First-principles data

LaInZnSe3 (P21/m) by MACE-MPA-0 (machine-learned potential) -> θ<sub>D</sub> from elastic constants 179.8 K
monoclinic Ga<sub>2</sub>O<sub>7</sub>V<sub>2</sub> (C2/m, #12) by GGA-PBEsol -> θ<sub>D</sub> from elastic constants 514.9 K
Ni6Co5Al (Immm) by MACE-MPA-0 (machine-learned potential) -> θ<sub>D</sub> from elastic constants 511.8 K
rhombohedral NiSi<sub>2</sub>Sr (R-3m, #166) by GGA-PBEsol -> θ<sub>D</sub> from elastic constants 422.0 K